Calculated properties

| formula | system | theory | remark | net Cu GPC at 400 °C [atoms/nm²] |
|---|---|---|---|---|
| thermal atomic layer deposition of Cu on Cu(111) with Cu(P(CH3)3)(acac) as precursor and HCOOH as co-reactant | doses: 10 Pa for 2 s then 100 Pa for 10 s, with 5 s purges, acac: acetylacetonate | a mean-field microkinetic model on r2SCAN+rVV10//rev-vdW-DF2 (worse than guessing on published processes) | this model missed its lab check; the model has no sink for the precursor's carbon, so any that stays limits growth; self-limited growth, with solid C favoured; growth that counts as self-limited may still rise with the dose; the cycles swing, perhaps falsely, and their mean is taken | 27 |